DFT results

With rev-vdW-DF2, we obtain for Si2Cl6(ads) on (Co,Si)-terminated CoSi(100) with Cl preadsorbed at 6.8 nm⁻² (supercell area of 1.17 nm²) a Cl–Si bond length in the adsorbate of 2.05 angstrom and a Si–Si bond length in the adsorbate of 2.35 angstrom.
With rev-vdW-DF2, we obtain for SiH2Cl2 adsorbed on the Si-terminated CoSi2(111) surface pre-covered by 9.0 Cl nm⁻² (supercell area of 1.12 nm²) (remark: the surface itself rearranges; may include a further rebuilding of the surface) a Cl–Si bond length in the adsorbate of 2.06 angstrom and a Si–H bond length in the adsorbate of 1.48 angstrom.